Computed values

Mn$_4$RhS$_8$ (C2/m), for T = 600 K / r2SCAN / κ$_{ph}$ ∥ a 2.5 W/m-K / b-direction phonon thermal conductivity k$_{ph}$ 3.2 W/m-K / lattice thermal conductivity along the c axis 2.6 W/m-K
CaGaNbO$_5$ (C2/c) / r2SCAN (remark: has imaginary modes) / minimum phonon frequency (negative if imaginary) -78 cm⁻¹ / largest phonon frequency in the Brillouin zone 889 cm⁻¹